First-principles data

Q: What does rev-vdW-DF2//r2SCAN+rVV10 give for the reaction Mn(SCH3)2* → Mn vacancy + Mn(SCH3)2(g) at a top Mn atom (originally bonded to 5 Cl) on MnCl2(10-14) facet (surface area of 1.58 nm² per cell) (remark: not checked against measurements)?
A: The energy to desorb the etch product is 3.03 eV.

Task: estimate the RPBE//r2SCAN+rVV10 result for the reaction Cr* + 3 F* → Cr vacancy + CrF3(g) at a top Cr atom (originally bonded to 5 F) on CrF3(01-12) slab at its fivefold-coordinated site (surface area of 1.27 nm² per cell) (remark: not checked against measurements; includes a rearrangement of the surface).
Answer: energy to desorb the etch product 3.04 eV